First-principles data

Sn₂PtS₆ (C2/m), atomically thin sheet, layer count 1 / optB88-vdW / E_vac − E_VBM: 6.6 eV